First-principles data

reaction CH3* → CH2* + H* on Al/Ni-terminated NiAl(110) precovered with 8.5 CH3 per nm², supercell area of 0.94 nm² by rev-vdW-DF2 (remark: the layer rearranges into a higher form than its reference, and a lower one may exist) => C-H distance in the transition state (breaking bond) 1.89 Å, magnitude of the transition state's imaginary frequency (rigid slab) 533 cm-1, net Bader charge on the adsorbate in the transition state -0.78 e, zero-point correction to the forward barrier -0.18 eV
amorphous Al2O3 with 7.2 OH per nm², reaction [C5H7O2]* + Hf(NMe2)4 → NMe2* + [C5H7O2]Hf(NMe2)3* (Hf(NMe2)4 = tetrakis(dimethylamido)hafnium) at a full inhibitor layer of acetylacetone (enol) (bound by Hacac + OH* → C5H7O2* + H2O; 3.6 per nm²), less one molecule per cell,, 1.11 nm² cell, gas at 10 Pa by transition-state theory on optB88-vdW//r2SCAN+rVV10 (remark: not checked against measurements; an unconfirmed saddle; one patch of a glass that a learned potential made; the product can fall back, so it assumes a further step that takes 1 s; the slab has a lower form; with estimated vibrations) => log10 of the net rate per site in s⁻¹, ignoring competing reactions (150 °C) -25.1, log10 of the net rate per site in s⁻¹, ignoring competing reactions (250 °C) -22.3, log10 of the net rate per site in s⁻¹, ignoring competing reactions (350 °C) -21.9
amorphous SiO2 with 4.1 OH per nm², MoO2Cl2 adsorbed on a full inhibitor layer of pinacolborane (bound by HBpin + H* → BC6H12O2* + H2; 2.8 per nm²), less one molecule per cell,, 1.45 nm² cell, gas at 10 Pa by transition-state theory on rev-vdW-DF2//r2SCAN+rVV10 (remark: not checked against measurements; one patch of a glass that a learned potential made; the slab has a lower form; with estimated vibrations) => log10 of the equilibrium fractional coverage by the intact molecule, ignoring reactions (400 °C) -9.6
a free-standing (001) film of 6 cation layers cut from tetragonal (P42/nmc) HfO2, indexed on a 3.6 × 3.6 × 5.2 Å cell, with 4 H2O taken up on each face per 25 Å² cell by HSE06 on r2SCAN+rVV10 geometries (remark: not checked against measurements) => energy of the crystal that it was cut from relative to the bulk monoclinic (P21/c) phase 154.7 meV per cation
hexafluorobutadiene adsorbed on bare Ir(111), non-dissociative adsorption, θ = 0.98 nm⁻² by rev-vdW-DF2 => shortest bond from adsorbate C to surface Ir 2.08 Å
bare monoclinic ZrO2(-111), surface Zr atom (bonded to 6 O, and to O of the adsorbate; 0.8 Å below the adsorbate-free surface's top heavy atom; one of 2 alike) beside intact adsorbed HCOOH, coverage 0.75 per nm² by PBEsol ΔSCF on r2SCAN+rVV10 geometries (remark: its lab check passed, but had no case like this; at best metastable, as a reacted form is lower; less sure for a transition metal in a compound) => core-level Zr 3d5/2 binding-energy shift (relative to the substrate's own line) -0.07 eV
gaseous In(NEtMe)2, name: bis(ethylmethylamido)indium by ωB97M-V//ωB97X-D3(BJ) (remark: spin-contaminated; the ion is at best metastable) => change in the cation's energy on relaxing from the neutral's geometry -0.95 eV
Ga in place of Al at the 180° domain wall on (11-20) in wurtzite AlN, the armchair inversion boundary, charge 0, one defect per 107 Å² of wall, wall moving held flat by LDA on r2SCAN+rVV10 geometries (remark: not checked against measurements) => barrier for the wall to step through the defect (easier direction) 1.951 eV, barrier for the wall to step through the defect (harder direction) 1.951 eV, highest overall climb for the wall to pass the defect (easier direction) 2.054 eV, highest overall climb for the wall to pass the defect (harder direction) 2.054 eV, barrier for the same area of wall without the defect 1.946 eV
H-terminated Si(100)-(2×1), one H per surface dimer atom, inhibitor layer of aniline (bound by aniline → C6H6N* + H*, opening a bond of the surface), 1.18 nm² periodic slab, molecular surface concentration 0.8 nm⁻² by r2SCAN+rVV10 (remark: this layer may not form) => fraction of the surface covered by the molecules' van der Waals spheres 0.31, diameter of the widest opening 8.1 Å, mean height of the molecules' top atoms above the surface 4.9 Å
P6_3mc AlN, coherently strained (0001) film, +2% biaxial, one polarization domain by LDA (remark: not checked against measurements) => elastic constant C11 361 GPa, elastic constant C12 116 GPa, elastic constant C13 111 GPa, elastic constant C33 308 GPa, elastic constant C44 123 GPa
gaseous BCl(NH2), name: amidochloroboron by ωB97X-D3(BJ) => Hirshfeld charge on the B atom 0.08 e, Hirshfeld charge on the Cl atom -0.10 e, Hirshfeld charge on the amido ligand 0.02 e, Hirshfeld spin population on the B atom 0.77, Hirshfeld spin population on the Cl atom 0.13, Hirshfeld spin population on the amido ligand 0.10
Cu$_{2}$O(100) with 5.6×10¹⁴ cm⁻² bridging OH (copper native oxide model), HfCl4 adsorbed on a full inhibitor layer of ethanol (bound by EtOH + OH* → C2H5O* + H2O; 5.6 per nm²), surface cell area 1.43 nm² by transition-state theory on HSE06-D3(BJ)//r2SCAN+rVV10 (remark: not checked against measurements; with estimated vibrations) => log10 of the rate constant of molecular desorption in s⁻¹ (150 °C) 12.4
the reaction MoO2Br2* + Al* → MoO2Br* + AlBr* on Mo(111) by harmonic transition-state theory on optB88-vdW//rev-vdW-DF2 (remark: the same calculation in rev-vdW-DF2 missed its lab check on barriers) => log10 of the forward rate constant in s⁻¹ (200 °C, per site at unit coverages) 4.8, log10 of the forward rate constant in s⁻¹ (300 °C, per site at unit coverages) 6.2, log10 of the forward rate constant in s⁻¹ (400 °C, per site at unit coverages) 7.2, log10 of the backward rate constant in s⁻¹ (300 °C, per site at unit coverages) 4.6
amorphous oxide with a metal composition of In:Ga:Zn = 1:3:6, Zn atom (neighbours O at 1.84, 1.90 and 1.98 Å; nearest metal Ga at 2.68 Å; 2.21 Å from the defect) at an O vacancy (charge +1; the missing O was bonded to 2 Ga and 2 Zn; nearest metals Ga at 1.8 Å, Zn at 2.2 Å, Zn at 2.4 Å, Ga at 3.0 Å and Zn at 3.1 Å) by HSE06 on r2SCAN geometries (remark: not checked against measurements; a learned potential made the glass; it may ionize in a larger cell; the isotropic part lacks core polarization; this form is never the stable one in HSE06) => isotropic ⁶⁷Zn hyperfine coupling 23.5 MHz, principal ⁶⁷Zn hyperfine value (smallest in size) 17.8 MHz, principal ⁶⁷Zn hyperfine value (middle in size) 19.5 MHz, principal ⁶⁷Zn hyperfine value (largest in size) 33.0 MHz
GeSi3 (P-4m2), interstitial Au, an ordered alloy by DD-RSH-CAM (remark: a lower state may be missing; a charge may not be stable; this method missed its lab check on levels) => zero phonon line (hole capture at charge 0) 0.68 eV, relaxation energy (hole capture at charge 0) 0.10 eV, mean phonon energy (hole capture at charge 0) 19 meV, classical barrier to nonradiative capture (hole capture at charge 0) 0.82 eV, emission peak if radiative (hole capture at charge 0) 0.58 eV, emission width at 300 K (hole capture at charge 0) 0.17 eV
amorphous oxide with a metal composition of In:Ga:Zn = 2:2:1, Ga atom (bonded to 4 O; 3.97 Å from the defect) at interstitial H (charge -1; as H on metal; nearest metals Ga at 1.6 Å, In at 2.5 Å, Zn at 3.3 Å, Zn at 3.3 Å and In at 3.3 Å) by LAK on r2SCAN geometries (remark: such values missed their lab check; a learned potential made the glass; usually not the lowest form at this charge) => quadrupole coupling C_Q of ⁷¹Ga -16.8 MHz
the gas-phase dissociation TeO2Br → TeO2 + Br by B2GP-PLYP-D3(BJ)//ωB97X-D3(BJ) (remark: not checked against measurements) => bond dissociation energy at 0 K 0.51 eV
ligand exchange reaction [PtCl(H2O)3]⁺ + Cl⁻ → [PtCl2(H2O)2] + H2O in water by ωB97M-V/SMD//B3LYP-D4 with no outer waters (remark: this method missed its lab check; the method's mean absolute error on like measurements is 8.1 log units) => log10 of the binding constant at 25 °C 14.6, standard Gibbs energy of reaction at 25 °C -83.4 kJ/mol
α-PbO$_{2}$-type (TiO$_{2}$)_8 cell with In occupying 1 and V occupying 1 of the Ti positions, most stable configuration found, fully relaxed cell, P1 symmetry by r2SCAN+rVV10 (remark: not checked against measurements; the α-PbO2-type cell's phonons weren't tested) => shortest lattice constant 4.571 Å, middle lattice constant 4.905 Å, longest lattice constant 5.570 Å, volume per formula unit 31.22 Å³, largest displacement from an ideal site 0.24 Å
interstitial H at the metastable form of the coincidence interface of Al-terminated θ-CuAl2(001) with Ta-terminated WC-type TaN(0001), solute coverage 1 atom per 1.08 nm², 3:15 coincidence cell, 15° rotation, TaN strained 0.1% and -3.7% by PBEsol (remark: the same calculation in r2SCAN missed its lab check; an idealized interface, with no sites tried inside the TaN; the clean interface may be only metastable; the fracture surfaces are metastable; the conductor would break within itself first) => Rice-Wang change in the work of separation per solute atom (negative if embrittling) (solute on the TaN fracture surface) -1.23 eV
Al (Fm-3m), under a constant hydrostatic pressure of 8 GPa, in tension along [111], other stresses relaxed, stress and strain counted from the hydrostatic state by PBEsol (remark: not checked against measurements; in r2SCAN an instability sets in before the peak) => ideal tensile strength (first peak of the true stress) 19.7 GPa, engineering tensile strain at the peak stress 37.5 %
rearranged amorphous Si$_{3}$N$_{4}$ with NH$_{2}$ and NH groups, recoil ejection of Si from the surface, Si atom 3.29 Å below the topmost atom, with 4 Si-N bonds to the surface, recoil along the outward surface normal, 1.16 nm² cell, 0 K by r2SCAN molecular dynamics (remark: not checked against measurements; it probably has to squeeze past another atom; a learned potential made the glass; from the kinematics of one elastic head-on hit from behind, so not a sputtering threshold) => minimum He ion energy to give the threshold recoil 42.5 eV, minimum Ne ion energy to give the threshold recoil 19.1 eV, minimum Ar ion energy to give the threshold recoil 19.1 eV, minimum Kr ion energy to give the threshold recoil 24.7 eV, minimum Xe ion energy to give the threshold recoil 32.0 eV, minimum electron energy to give the threshold recoil 199 keV
the gas-phase dissociative electron attachment e⁻ + EtNH2 → NHEt⁻ + H, parent molecule: ethylamine by B2GP-PLYP-D3(BJ)//ωB97X-D3(BJ) (remark: not checked against measurements) => thermochemical threshold energy at 0 K 3.61 eV
Si0.5Ge0.5(100)-(2×1), with one H on each dimer atom, tetrakis(dimethylamido)hafnium adsorbed, 1.22 nm² cell, gas at 10 Pa by transition-state theory on ωB97M-V//r2SCAN+rVV10 (remark: not checked against measurements; one random arrangement of the alloy) => log10 of the equilibrium fractional coverage by the intact molecule, ignoring reactions (250 °C) -8.0